Relaxed structures from a DFT study of an adlayer of dmap on Al-terminated Ni2Al3(10-11)

They can include metastable forms and reference structures, such as a clean host or a free molecule. Learned potentials proposed many of the starting structures, and made any amorphous part.

A slab (Al96C20H48N4Ni48O4), relaxed in rev-vdW-DF2 with the first 80 atoms held:
220
Lattice="14.4624 0 0 -5.5086 13.3723 0 0 0 30" pbc="T T F"
Al 3.022 0.398 6
Al 11.372 2.069 6
Al 5.26 3.741 6
Al -0.852 5.412 6
Al 7.498 7.084 6
Al 1.386 8.755 6
Al 9.737 10.427 6
Al 3.625 12.099 6
Al 5.679 1.039 6.107
Al 8.526 1.554 6.054
Al -0.432 2.711 6.107
Al 2.414 3.226 6.054
Al 7.918 4.382 6.107
Al 10.764 4.897 6.054
Al 1.806 6.054 6.107
Al 4.652 6.569 6.054
Al 10.156 7.725 6.107
Al -1.46 8.24 6.054
Al 4.044 9.397 6.107
Al 6.891 9.912 6.054
Al -2.068 11.068 6.107
Al 0.779 11.583 6.054
Al 6.283 12.74 6.107
Al -5.333 13.255 6.054
Ni 1.365 1.507 7.418
Ni 9.716 3.178 7.418
Ni 3.604 4.85 7.418
Ni -2.508 6.521 7.418
Ni 5.842 8.193 7.418
Ni -0.27 9.864 7.418
Ni 8.081 11.536 7.418
Ni 1.969 13.207 7.418
Ni 10.133 0.478 7.528
Ni 4.022 2.149 7.528
Ni 12.372 3.821 7.528
Ni 6.26 5.492 7.528
Ni 0.148 7.164 7.528
Ni 8.498 8.835 7.528
Ni 2.386 10.507 7.528
Ni -3.725 12.178 7.528
Al 5.819 0.945 8.839
Al -0.292 2.617 8.839
Al 8.058 4.288 8.839
Al 1.946 5.96 8.839
Al 10.296 7.631 8.839
Al 4.184 9.303 8.839
Al -1.928 10.974 8.839
Al 6.423 12.646 8.839
Al 2.973 0.43 8.892
Al 8.477 1.587 8.946
Al 11.324 2.102 8.892
Al 2.365 3.258 8.946
Al 5.212 3.773 8.892
Al 10.716 4.929 8.946
Al -0.9 5.445 8.892
Al 4.604 6.601 8.946
Al 7.45 7.116 8.892
Al -1.508 8.273 8.946
Al 1.338 8.788 8.892
Al 6.843 9.944 8.946
Al 9.689 10.459 8.892
Al 0.73 11.616 8.946
Al 3.577 12.131 8.892
Al -5.381 13.287 8.946
Ni 10.275 0.383 10.257
Ni 4.163 2.054 10.257
Ni 12.514 3.726 10.257
Ni 6.402 5.397 10.257
Ni 0.29 7.069 10.257
Ni 8.64 8.74 10.257
Ni 2.529 10.412 10.257
Ni -3.583 12.083 10.257
Ni 12.932 1.025 10.366
Ni 6.82 2.696 10.366
Ni 0.708 4.368 10.366
Ni 9.058 6.04 10.366
Ni 2.946 7.711 10.366
Ni -3.166 9.383 10.366
Ni 5.185 11.054 10.366
Ni -0.927 12.726 10.366
Al 2.463 3.181 11.639
Al 10.821 4.865 11.635
Al 6.943 9.877 11.639
Al 0.835 11.549 11.643
Al 5.776 0.942 11.748
Al 8.617 1.493 11.667
Al 11.287 2.156 11.706
Al -0.305 2.657 11.75
Al 5.141 3.79 11.697
Al 4.743 6.509 11.674
Al 10.253 7.629 11.747
Al -1.37 8.178 11.673
Al 1.297 8.843 11.705
Al 4.17 9.344 11.749
Al 9.623 10.476 11.705
Al -5.238 13.199 11.67
Al 2.938 0.471 11.794
Al 7.998 4.356 11.772
Al -0.962 5.469 11.767
Al 1.864 5.989 11.777
Al 7.401 7.169 11.76
Al -1.985 11.036 11.773
Al 3.514 12.154 11.77
Al 6.341 12.676 11.777
Ni 13.1 0.925 13.126
Ni 6.978 2.584 13.118
Ni 9.644 3.221 13.148
Ni 3.11 7.613 13.127
Ni -3.014 9.266 13.124
Ni 3.537 4.904 13.165
Ni -0.347 9.909 13.166
Ni 8.017 11.591 13.158
Ni 1.25 1.544 13.34
Ni -2.588 6.616 13.338
Ni 5.721 8.233 13.339
Ni 1.889 13.303 13.347
Ni 0.944 4.223 13.39
Ni 9.284 5.878 13.38
Ni 5.418 10.911 13.394
Ni -0.711 12.566 13.37
Al 11.282 1.905 14.338
Al 2.9 2.923 14.318
Al 5.384 3.897 14.318
Al 11.234 4.559 14.311
Al 1.295 8.599 14.335
Al 7.373 9.609 14.319
Al 9.845 10.562 14.337
Al 1.235 11.259 14.335
Al -0.682 5.612 14.424
Al 7.373 6.847 14.411
Al 3.796 12.303 14.431
Al 2.926 0.189 14.477
Al 5.58 1.167 14.569
Al 8.658 1.556 14.578
Al -0.589 2.762 14.574
Al 4.704 6.458 14.596
Al 10.041 7.843 14.57
Al -1.335 8.232 14.588
Al 3.884 9.452 14.574
Al -5.263 13.137 14.588
Al 8.022 4.214 14.664
Al 2.005 6.033 14.676
Al -1.983 10.891 14.674
Al 6.494 12.715 14.679
O 8.299 2.805 15.999
O 3.441 6.293 16.032
O -1.676 9.438 16.029
O 7.935 12.978 16.022
H 1.359 1.465 16.916
N -0.469 2.552 16.929
H 10.341 5.674 16.933
H -2.537 6.471 16.881
N 10.248 7.774 16.909
H 5.809 8.118 16.898
N 4.007 9.243 16.928
H 0.566 12.412 16.945
N 5.898 1.148 16.999
H 1.517 3.232 16.953
H -0.358 4.667 17.022
H 8.323 6.887 17.002
H 6.007 9.88 16.956
H 4.169 11.353 17.031
H -1.104 13.027 16.977
H 7.849 0.439 17.112
H 12.104 1.655 17.12
H 2.103 8.372 17.102
H 10.387 9.86 17.122
H 5.202 3.146 17.201
H 12.462 3.984 17.178
H 8.35 8.666 17.157
H 2.511 10.715 17.186
H 3.954 1.895 17.272
C 0.936 2.384 17.345
C 10.921 6.527 17.32
C 5.408 9.04 17.339
C 13.515 0.046 17.373
C 8.099 2.538 17.378
C 3.491 6.745 17.381
C 8.868 7.738 17.44
C -2.06 9.142 17.367
C -0.093 13.18 17.38
C 13.118 1.512 17.54
C -0.947 3.847 17.461
C 3.11 8.217 17.534
C -3.569 8.966 17.531
C 3.56 10.546 17.467
C 7.268 1.263 17.567
C 4.978 2.143 17.584
H 6.823 4.302 17.606
H 4.527 6.588 17.743
H -1.538 8.208 17.658
H -5.412 13.27 17.713
H 9.085 2.244 17.811
H 1.513 6.019 17.892
H 6.046 12.668 17.917
C 7.659 3.802 18.114
H 8.499 4.513 18.139
H 2.827 4.832 18.128
H -0.508 10.416 18.149
H -2.114 11.197 18.055
H 7.377 11.492 18.112
C 2.554 5.892 18.233
C 7.094 12.547 18.235
C -1.586 10.258 18.292
H 10.982 6.458 18.425
H 5.494 9.005 18.445
H 1.019 2.363 18.451
H 8.888 7.637 18.544
H -0.108 13.068 18.483
H 13.068 1.717 18.63
H -0.846 3.866 18.565
H 3.05 8.428 18.622
H 10.684 8.924 18.621
H 3.664 10.557 18.57
H 7.212 1.062 18.659
H 5.045 2.132 18.691
H 7.372 3.576 19.152
H 2.613 6.167 19.297
H -1.77 10.009 19.349
H 7.173 12.811 19.3

A slab (Al96C20H48N4Ni48O4), relaxed in rev-vdW-DF2 with the first 80 atoms held:
220
Lattice="14.4624 0 0 -5.5086 13.3723 0 0 0 30" pbc="T T F"
Al 3.022 0.398 6
Al 11.372 2.069 6
Al 5.26 3.741 6
Al -0.852 5.412 6
Al 7.498 7.084 6
Al 1.386 8.755 6
Al 9.737 10.427 6
Al 3.625 12.099 6
Al 5.679 1.039 6.107
Al 8.526 1.554 6.054
Al -0.432 2.711 6.107
Al 2.414 3.226 6.054
Al 7.918 4.382 6.107
Al 10.764 4.897 6.054
Al 1.806 6.054 6.107
Al 4.652 6.569 6.054
Al 10.156 7.725 6.107
Al -1.46 8.24 6.054
Al 4.044 9.397 6.107
Al 6.891 9.912 6.054
Al -2.068 11.068 6.107
Al 0.779 11.583 6.054
Al 6.283 12.74 6.107
Al -5.333 13.255 6.054
Ni 1.365 1.507 7.418
Ni 9.716 3.178 7.418
Ni 3.604 4.85 7.418
Ni -2.508 6.521 7.418
Ni 5.842 8.193 7.418
Ni -0.27 9.864 7.418
Ni 8.081 11.536 7.418
Ni 1.969 13.207 7.418
Ni 10.133 0.478 7.528
Ni 4.022 2.149 7.528
Ni 12.372 3.821 7.528
Ni 6.26 5.492 7.528
Ni 0.148 7.164 7.528
Ni 8.498 8.835 7.528
Ni 2.386 10.507 7.528
Ni -3.725 12.178 7.528
Al 5.819 0.945 8.839
Al -0.292 2.617 8.839
Al 8.058 4.288 8.839
Al 1.946 5.96 8.839
Al 10.296 7.631 8.839
Al 4.184 9.303 8.839
Al -1.928 10.974 8.839
Al 6.423 12.646 8.839
Al 2.973 0.43 8.892
Al 8.477 1.587 8.946
Al 11.324 2.102 8.892
Al 2.365 3.258 8.946
Al 5.212 3.773 8.892
Al 10.716 4.929 8.946
Al -0.9 5.445 8.892
Al 4.604 6.601 8.946
Al 7.45 7.116 8.892
Al -1.508 8.273 8.946
Al 1.338 8.788 8.892
Al 6.843 9.944 8.946
Al 9.689 10.459 8.892
Al 0.73 11.616 8.946
Al 3.577 12.131 8.892
Al -5.381 13.287 8.946
Ni 10.275 0.383 10.257
Ni 4.163 2.054 10.257
Ni 12.514 3.726 10.257
Ni 6.402 5.397 10.257
Ni 0.29 7.069 10.257
Ni 8.64 8.74 10.257
Ni 2.529 10.412 10.257
Ni -3.583 12.083 10.257
Ni 12.932 1.025 10.366
Ni 6.82 2.696 10.366
Ni 0.708 4.368 10.366
Ni 9.058 6.04 10.366
Ni 2.946 7.711 10.366
Ni -3.166 9.383 10.366
Ni 5.185 11.054 10.366
Ni -0.927 12.726 10.366
Al 8.583 1.515 11.633
Al 2.466 3.192 11.638
Al -1.401 8.204 11.642
Al 6.948 9.878 11.643
Al 2.934 0.485 11.705
Al 5.802 0.984 11.738
Al 11.258 2.122 11.704
Al 5.137 3.796 11.739
Al 10.855 4.841 11.669
Al 4.737 6.501 11.709
Al 7.397 7.176 11.712
Al 10.281 7.674 11.749
Al 1.294 8.803 11.73
Al 4.147 9.334 11.745
Al 0.869 11.518 11.667
Al 3.523 12.172 11.746
Al 6.386 12.659 11.736
Al -5.242 13.196 11.672
Al -0.354 2.683 11.778
Al 7.971 4.322 11.775
Al -0.95 5.496 11.758
Al 1.904 5.962 11.768
Al 9.629 10.486 11.769
Al -2.012 11.005 11.779
Ni 13.09 0.915 13.128
Ni 9.217 5.946 13.119
Ni -0.755 12.621 13.12
Ni 1.293 1.547 13.166
Ni 9.651 3.247 13.156
Ni 3.102 7.577 13.221
Ni -0.333 9.911 13.164
Ni 7.053 2.543 13.346
Ni 3.534 4.946 13.337
Ni -2.639 6.557 13.338
Ni 5.738 8.22 13.26
Ni 5.407 10.95 13.293
Ni 7.998 11.628 13.34
Ni 1.846 13.261 13.317
Ni 0.924 4.197 13.377
Ni -2.934 9.241 13.39
Al 2.94 0.241 14.332
Al 8.989 1.302 14.322
Al 11.494 2.234 14.333
Al 2.894 2.9 14.316
Al 7.377 6.883 14.328
Al -1.016 7.935 14.332
Al 7.357 9.572 14.323
Al 5.45 3.944 14.363
Al -0.992 5.156 14.405
Al 1.45 8.838 14.388
Al 9.908 10.625 14.426
Al 3.543 11.995 14.4
Al 4.046 9.408 14.495
Al 5.525 1.097 14.559
Al 10.795 4.796 14.602
Al 1.696 6.111 14.625
Al 9.976 7.784 14.569
Al 0.874 11.455 14.571
Al 6.194 12.872 14.571
Al -5.199 13.242 14.59
Al -0.325 2.522 14.686
Al 8.1 4.353 14.67
Al -1.85 11.051 14.675
Al 4.71 6.558 14.754
O -0.029 1.082 16.035
O 9.526 4.618 16.03
O -0.404 11.317 16.009
O 4.71 6.521 16.522
N 5.656 0.893 16.894
H 7.654 1.537 16.919
H 1.769 3.927 16.879
N 1.824 6.023 16.929
H -2.589 6.421 16.905
N 10.087 7.57 16.916
H 2.358 8.061 16.917
H 6.522 10.692 16.945
H 8.095 11.517 16.87
N 6.393 12.79 16.9
H 1.952 13.145 16.885
H 5.794 3.01 16.977
H 3.412 4.634 16.976
H -0.173 5.308 16.988
H -2.368 8.18 16.971
H 10.27 9.679 17.021
H 4.493 11.853 17.004
H 3.756 0.016 17.083
H 12.005 1.509 17.103
H 4.146 2.348 17.146
H 8.167 6.721 17.061
H 9.981 0.262 17.151
H 0.007 7.079 17.152
H 8.605 9.051 17.168
C 7.057 0.701 17.312
C 2.381 4.717 17.339
C -2.982 7.347 17.344
C 7.092 11.558 17.315
C 14.03 0.82 17.375
C 5.198 2.198 17.422
C 9.535 5.081 17.376
C 0.438 6.109 17.436
H 4.53 9.094 17.406
C -0.357 11.767 17.358
C 5.014 12.722 17.435
C 12.522 0.625 17.522
C 9.166 6.558 17.509
C 2.576 7.169 17.534
C 9.651 8.877 17.453
C -0.743 13.238 17.509
C 4.091 6.982 17.674
H 0.678 11.61 17.722
H -5.412 13.274 17.702
H 7.527 4.404 17.834
H 10.556 4.913 17.774
H -2.335 11.04 17.867
H -0.476 2.907 17.965
H 8.809 3.187 18.111
H -1.019 9.853 18.1
H 1.103 2.101 18.184
C 8.555 4.252 18.203
C 4.707 8.303 18.155
C -1.294 10.912 18.208
C 0.015 1.97 18.274
H 5.794 8.174 18.271
H 7.139 0.681 18.418
H 2.348 4.603 18.44
H -2.911 7.306 18.45
H 7.161 11.5 18.42
H 5.307 2.221 18.525
H 0.432 6.001 18.539
H 4.262 6.231 18.479
H 2.17 7.356 18.548
H 5.041 12.625 18.538
H 4.712 0.082 18.597
H 12.302 0.585 18.609
H 9.088 6.776 18.594
H 9.749 8.886 18.557
H 4.283 8.628 19.12
H -0.229 1.774 19.329
H 8.592 4.531 19.267
H -1.235 11.184 19.273

A slab (Al96C25H60N5Ni48O5), relaxed in rev-vdW-DF2 with the first 80 atoms held:
239
Lattice="14.4624 0 0 -5.5086 13.3723 0 0 0 30" pbc="T T F"
Al 3.022 0.398 6
Al 11.372 2.069 6
Al 5.26 3.741 6
Al -0.852 5.412 6
Al 7.498 7.084 6
Al 1.386 8.755 6
Al 9.737 10.427 6
Al 3.625 12.099 6
Al 5.679 1.039 6.107
Al 8.526 1.554 6.054
Al -0.432 2.711 6.107
Al 2.414 3.226 6.054
Al 7.918 4.382 6.107
Al 10.764 4.897 6.054
Al 1.806 6.054 6.107
Al 4.652 6.569 6.054
Al 10.156 7.725 6.107
Al -1.46 8.24 6.054
Al 4.044 9.397 6.107
Al 6.891 9.912 6.054
Al -2.068 11.068 6.107
Al 0.779 11.583 6.054
Al 6.283 12.74 6.107
Al -5.333 13.255 6.054
Ni 1.365 1.507 7.418
Ni 9.716 3.178 7.418
Ni 3.604 4.85 7.418
Ni -2.508 6.521 7.418
Ni 5.842 8.193 7.418
Ni -0.27 9.864 7.418
Ni 8.081 11.536 7.418
Ni 1.969 13.207 7.418
Ni 10.133 0.478 7.528
Ni 4.022 2.149 7.528
Ni 12.372 3.821 7.528
Ni 6.26 5.492 7.528
Ni 0.148 7.164 7.528
Ni 8.498 8.835 7.528
Ni 2.386 10.507 7.528
Ni -3.725 12.178 7.528
Al 5.819 0.945 8.839
Al -0.292 2.617 8.839
Al 8.058 4.288 8.839
Al 1.946 5.96 8.839
Al 10.296 7.631 8.839
Al 4.184 9.303 8.839
Al -1.928 10.974 8.839
Al 6.423 12.646 8.839
Al 2.973 0.43 8.892
Al 8.477 1.587 8.946
Al 11.324 2.102 8.892
Al 2.365 3.258 8.946
Al 5.212 3.773 8.892
Al 10.716 4.929 8.946
Al -0.9 5.445 8.892
Al 4.604 6.601 8.946
Al 7.45 7.116 8.892
Al -1.508 8.273 8.946
Al 1.338 8.788 8.892
Al 6.843 9.944 8.946
Al 9.689 10.459 8.892
Al 0.73 11.616 8.946
Al 3.577 12.131 8.892
Al -5.381 13.287 8.946
Ni 10.275 0.383 10.257
Ni 4.163 2.054 10.257
Ni 12.514 3.726 10.257
Ni 6.402 5.397 10.257
Ni 0.29 7.069 10.257
Ni 8.64 8.74 10.257
Ni 2.529 10.412 10.257
Ni -3.583 12.083 10.257
Ni 12.932 1.025 10.366
Ni 6.82 2.696 10.366
Ni 0.708 4.368 10.366
Ni 9.058 6.04 10.366
Ni 2.946 7.711 10.366
Ni -3.166 9.383 10.366
Ni 5.185 11.054 10.366
Ni -0.927 12.726 10.366
Al 2.493 3.214 11.595
Al 10.827 4.834 11.65
Al 4.714 6.506 11.631
Al 0.843 11.533 11.64
Al 2.92 0.501 11.702
Al 5.811 0.945 11.692
Al 8.611 1.499 11.726
Al 11.268 2.13 11.747
Al -0.336 2.655 11.748
Al 8.03 4.3 11.714
Al -0.977 5.48 11.709
Al 10.284 7.65 11.703
Al -1.362 8.189 11.697
Al 1.294 8.84 11.722
Al 6.973 9.852 11.709
Al 9.614 10.49 11.706
Al 3.515 12.17 11.734
Al 6.391 12.67 11.737
Al -5.251 13.184 11.706
Al 5.2 3.78 11.822
Al 1.879 6.016 11.805
Al 7.393 7.138 11.76
Al 4.141 9.322 11.756
Al -1.992 11.017 11.766
Ni 13.116 0.944 13.234
Ni 1.221 1.521 13.23
Ni 6.947 2.597 13.245
Ni 0.926 4.238 13.243
Ni 3.569 4.87 13.223
Ni 9.251 5.924 13.185
Ni -2.96 9.294 13.226
Ni 5.335 10.931 13.216
Ni -0.747 12.551 13.218
Ni 9.586 3.227 13.293
Ni -2.595 6.612 13.291
Ni 3.147 7.573 13.28
Ni 5.766 8.308 13.307
Ni -0.365 9.884 13.273
Ni 7.982 11.611 13.312
Ni 1.87 13.312 13.301
Al 2.772 2.894 14.233
Al 2.881 0.198 14.303
Al -0.705 5.566 14.314
Al 4.99 6.379 14.339
Al 1.274 8.528 14.332
Al 9.812 10.561 14.308
Al 5.452 1.102 14.365
Al 11.314 2.024 14.395
Al 7.815 4.484 14.442
Al 11.129 4.674 14.394
Al 7.551 7.144 14.429
Al 10.041 7.851 14.403
Al 1.175 11.299 14.354
Al 3.669 12.209 14.373
Al 6.229 12.79 14.477
Al -0.434 2.775 14.613
Al 3.957 9.46 14.636
Al 5.224 3.76 14.711
Al 2.025 5.89 14.739
Al -1.371 8.143 14.704
Al 7.071 9.841 14.67
Al -1.951 11.016 14.692
Al -5.234 13.185 14.739
Al 8.572 1.523 14.758
O -0.137 2.607 16.361
O 2.563 5.809 16.443
O 6.869 10.104 16.41
O 8.401 1.675 16.523
O -2.076 11.025 16.46
H 2.893 2.925 16.59
H 5.35 7.792 16.783
H 10.271 2.48 16.912
N -1.55 8.175 16.939
H 0.155 9.374 16.866
N 4.092 9.474 16.903
N -5.229 13.26 16.946
H 12.666 0.099 16.992
N 4.747 3.742 17.038
H -1.494 6.051 16.98
H 10.971 7.359 17.023
H 2.002 9.432 16.962
H 4.858 1.633 17.102
H 12.408 2.331 17.067
H 0.1 6.848 17.109
H 2.77 7.808 17.057
H -3.429 9.147 17.064
H -4.346 11.347 17.051
H 8.313 11.338 17.052
H 3.222 11.386 17.095
H 5.012 11.379 17.057
H -3.128 13.281 17.131
H 1.586 1.529 17.156
H 6.443 2.448 17.174
H 0.405 11.8 17.234
C 13.464 2.111 17.35
H 1.359 4.386 17.338
H 7.784 7.63 17.264
C 3.298 3.616 17.358
H 6.425 4.968 17.379
H 4.854 5.813 17.37
C -0.952 6.904 17.419
C -2.948 8.229 17.421
C 5.222 8.661 17.448
C 2.837 8.857 17.381
C 4.125 10.856 17.433
C 9.211 11.852 17.42
C 1.52 0.493 17.49
C 13.531 0.562 17.5
C 9.38 2.08 17.453
C 5.399 2.501 17.513
C 2.365 4.847 17.451
C -0.729 9.286 17.515
H 8.331 3.957 17.625
H 11.132 4.287 17.636
C 6.549 9.407 17.576
C -1.407 10.652 17.623
H 10.346 0.162 17.684
C 5.373 4.903 17.69
H 9.993 5.617 18.011
C 7.641 8.425 18.016
C -0.355 11.693 18.028
H 8.598 8.956 18.128
H -0.836 12.672 18.166
C 9.835 0.906 18.312
H 3.201 3.073 18.321
C 8.8 3.212 18.312
H 6.442 10.155 18.392
H -2.157 10.601 18.444
H -0.813 3.911 18.532
C 10.602 4.794 18.456
H -1.023 6.853 18.522
H -2.981 8.187 18.526
H 4.936 8.289 18.452
H 2.792 8.907 18.487
H -0.39 8.988 18.527
H 4.132 10.842 18.54
H 9.222 11.842 18.528
H 13.456 0.3 18.574
H 1.494 0.45 18.596
H 5.36 2.45 18.62
C -0.729 2.823 18.677
H 8.958 0.427 18.778
H 5.326 4.814 18.793
C 2.387 5.521 18.829
H 7.995 2.786 18.935
H 1.583 6.271 18.883
H 0.284 2.604 19.049
H 3.337 6.036 19.028
H 7.386 7.957 18.981
H 0.153 11.418 18.967
H 10.52 1.246 19.104
H 11.352 5.239 19.128
N 9.77 3.856 19.193
H 13.002 2.52 19.443
H 2.216 4.784 19.63
H 8.433 5.352 19.956
C 9.113 4.535 20.299
H 8.519 3.816 20.882
H 9.867 4.981 20.964

A slab (Al96C25H60N5Ni48O5), relaxed in rev-vdW-DF2 with the first 80 atoms held:
239
Lattice="14.4624 0 0 -5.5086 13.3723 0 0 0 30" pbc="T T F"
Al 3.022 0.398 6
Al 11.372 2.069 6
Al 5.26 3.741 6
Al -0.852 5.412 6
Al 7.498 7.084 6
Al 1.386 8.755 6
Al 9.737 10.427 6
Al 3.625 12.099 6
Al 5.679 1.039 6.107
Al 8.526 1.554 6.054
Al -0.432 2.711 6.107
Al 2.414 3.226 6.054
Al 7.918 4.382 6.107
Al 10.764 4.897 6.054
Al 1.806 6.054 6.107
Al 4.652 6.569 6.054
Al 10.156 7.725 6.107
Al -1.46 8.24 6.054
Al 4.044 9.397 6.107
Al 6.891 9.912 6.054
Al -2.068 11.068 6.107
Al 0.779 11.583 6.054
Al 6.283 12.74 6.107
Al -5.333 13.255 6.054
Ni 1.365 1.507 7.418
Ni 9.716 3.178 7.418
Ni 3.604 4.85 7.418
Ni -2.508 6.521 7.418
Ni 5.842 8.193 7.418
Ni -0.27 9.864 7.418
Ni 8.081 11.536 7.418
Ni 1.969 13.207 7.418
Ni 10.133 0.478 7.528
Ni 4.022 2.149 7.528
Ni 12.372 3.821 7.528
Ni 6.26 5.492 7.528
Ni 0.148 7.164 7.528
Ni 8.498 8.835 7.528
Ni 2.386 10.507 7.528
Ni -3.725 12.178 7.528
Al 5.819 0.945 8.839
Al -0.292 2.617 8.839
Al 8.058 4.288 8.839
Al 1.946 5.96 8.839
Al 10.296 7.631 8.839
Al 4.184 9.303 8.839
Al -1.928 10.974 8.839
Al 6.423 12.646 8.839
Al 2.973 0.43 8.892
Al 8.477 1.587 8.946
Al 11.324 2.102 8.892
Al 2.365 3.258 8.946
Al 5.212 3.773 8.892
Al 10.716 4.929 8.946
Al -0.9 5.445 8.892
Al 4.604 6.601 8.946
Al 7.45 7.116 8.892
Al -1.508 8.273 8.946
Al 1.338 8.788 8.892
Al 6.843 9.944 8.946
Al 9.689 10.459 8.892
Al 0.73 11.616 8.946
Al 3.577 12.131 8.892
Al -5.381 13.287 8.946
Ni 10.275 0.383 10.257
Ni 4.163 2.054 10.257
Ni 12.514 3.726 10.257
Ni 6.402 5.397 10.257
Ni 0.29 7.069 10.257
Ni 8.64 8.74 10.257
Ni 2.529 10.412 10.257
Ni -3.583 12.083 10.257
Ni 12.932 1.025 10.366
Ni 6.82 2.696 10.366
Ni 0.708 4.368 10.366
Ni 9.058 6.04 10.366
Ni 2.946 7.711 10.366
Ni -3.166 9.383 10.366
Ni 5.185 11.054 10.366
Ni -0.927 12.726 10.366
Al 2.493 3.214 11.595
Al 4.714 6.506 11.632
Al 0.843 11.533 11.64
Al 2.92 0.501 11.702
Al 5.811 0.945 11.692
Al 8.611 1.499 11.726
Al 11.268 2.13 11.747
Al -0.336 2.656 11.748
Al 8.029 4.3 11.714
Al 10.827 4.833 11.65
Al -0.977 5.48 11.709
Al 10.284 7.65 11.703
Al -1.362 8.189 11.698
Al 1.293 8.84 11.722
Al 6.973 9.852 11.709
Al 9.614 10.49 11.706
Al 3.514 12.17 11.733
Al 6.391 12.67 11.737
Al -5.251 13.184 11.706
Al 5.199 3.78 11.822
Al 1.879 6.016 11.805
Al 7.393 7.138 11.76
Al 4.141 9.322 11.756
Al -1.992 11.017 11.766
Ni 13.116 0.944 13.235
Ni 1.221 1.521 13.231
Ni 6.946 2.597 13.244
Ni 0.926 4.238 13.245
Ni 3.569 4.87 13.223
Ni 9.25 5.924 13.185
Ni -2.96 9.294 13.226
Ni 5.335 10.931 13.215
Ni -0.748 12.552 13.217
Ni 9.586 3.227 13.294
Ni -2.596 6.612 13.292
Ni 3.146 7.575 13.279
Ni 5.766 8.308 13.307
Ni -0.365 9.884 13.273
Ni 7.982 11.611 13.312
Ni 1.87 13.313 13.3
Al 2.771 2.895 14.234
Al 2.881 0.198 14.302
Al -0.705 5.566 14.314
Al 4.988 6.38 14.34
Al 1.273 8.529 14.331
Al 9.812 10.562 14.308
Al 5.452 1.102 14.364
Al 11.314 2.023 14.396
Al 7.814 4.484 14.442
Al 11.129 4.674 14.394
Al 7.55 7.144 14.428
Al 10.04 7.852 14.402
Al 1.175 11.3 14.353
Al 3.67 12.211 14.371
Al 6.23 12.79 14.477
Al -0.434 2.775 14.615
Al 3.956 9.462 14.635
Al 5.223 3.76 14.71
Al 2.025 5.893 14.739
Al -1.372 8.144 14.704
Al 7.071 9.84 14.669
Al -1.951 11.016 14.692
Al -5.234 13.185 14.739
Al 8.57 1.523 14.758
O -0.135 2.605 16.362
O 2.564 5.821 16.443
O 6.871 10.099 16.409
O 8.4 1.668 16.524
O -2.071 11.026 16.46
H 2.877 2.941 16.588
H 5.34 7.793 16.782
H 10.269 2.477 16.907
N -1.555 8.175 16.939
H 0.155 9.366 16.869
N 4.091 9.483 16.901
N -5.228 13.258 16.946
H 12.667 0.101 16.992
N 4.738 3.741 17.04
H -1.508 6.051 16.98
H 10.963 7.367 17.021
H 2.002 9.457 16.963
H -4.348 11.344 17.049
H 4.836 1.632 17.1
H 12.413 2.333 17.077
H 0.09 6.842 17.112
H 2.757 7.828 17.056
H -3.43 9.155 17.063
H 8.311 11.337 17.052
H 3.235 11.402 17.091
H 5.024 11.383 17.053
H -3.127 13.272 17.131
H 1.592 1.524 17.152
H 6.426 2.437 17.177
H 0.412 11.793 17.232
H 1.355 4.408 17.345
H 7.773 7.618 17.263
C 13.47 2.11 17.354
C 3.287 3.626 17.359
H 6.425 4.954 17.384
H 4.86 5.811 17.373
C -0.963 6.901 17.42
C -2.953 8.235 17.42
C 5.216 8.664 17.447
C 2.832 8.875 17.381
C 4.134 10.866 17.43
C 9.21 11.85 17.42
C 1.523 0.489 17.488
C 13.533 0.561 17.501
C 9.377 2.083 17.451
C 5.381 2.495 17.514
C 2.363 4.863 17.454
C -0.73 9.282 17.517
H 8.338 3.966 17.593
C 6.548 9.402 17.574
C -1.403 10.652 17.623
H 10.342 0.167 17.703
H 11.159 4.256 17.659
C 5.372 4.898 17.694
H 10.024 5.604 17.976
C 7.635 8.414 18.013
C -0.348 11.689 18.026
H 8.595 8.941 18.125
H -0.825 12.67 18.164
C 9.832 0.918 18.322
H 3.184 3.08 18.32
C 8.793 3.223 18.294
H 6.445 10.15 18.391
H -2.153 10.604 18.444
H -0.799 3.908 18.538
C 10.612 4.784 18.455
H -1.035 6.851 18.523
H -2.987 8.192 18.526
H 4.928 8.293 18.451
H 2.788 8.926 18.487
H -0.395 8.984 18.529
H 4.141 10.853 18.536
H 9.222 11.84 18.527
H 13.458 0.297 18.575
H 1.497 0.448 18.594
H 5.34 2.442 18.621
C -0.716 2.82 18.681
H 8.954 0.446 18.795
H 5.323 4.809 18.797
C 2.394 5.54 18.831
H 7.975 2.806 18.906
H 1.592 6.292 18.886
H 0.3 2.599 19.047
H 3.346 6.053 19.024
H 7.379 7.949 18.98
H 0.16 11.413 18.965
H 10.517 1.267 19.111
H 11.347 5.235 19.138
N 9.75 3.87 19.187
H 13.02 2.516 19.451
H 2.225 4.805 19.633
H 8.413 5.397 19.886
C 9.072 4.578 20.262
H 8.454 3.877 20.841
H 9.815 5.027 20.939
